With r²SCAN+rVV10, we obtain for the reaction MoCl5 → MoCl4* + Cl* at a full inhibitor layer of butyltrihydroxysilane (bound by Si(nBu)(OH)3 → SiC4H11O3* + ½ H2; 5.2 per nm²) on clean Mo(110) surface (1.54 nm² periodic slab model) (remark: includes a rearrangement of the surface; the inhibitors move aside, over an unknown barrier; the reference layer relaxed to a lower form) a net Bader charge of the reacting Cl atom at the TS of -0.67 e. Calculations on the reaction Cl* + Hf(MeCp)2Me(OMe) → Me* + Hf(MeCp)2Cl(OMe) (Hf(MeCp)2Me(OMe) = methoxo(methyl)bis(methylcyclopentadienyl)hafnium) on chlorinated monoclinic HfO2(-111), with 2.3 terminal Cl and 6.9 bridging Cl per nm² (1.31 nm² cell) with r²SCAN+rVV10 (remark: includes the strain of a crowded layer) yield a net Bader charge of the reacting Cl atom at the TS of -0.70 e and a net Bader charge of the reacting C atom at the TS of -0.48 e.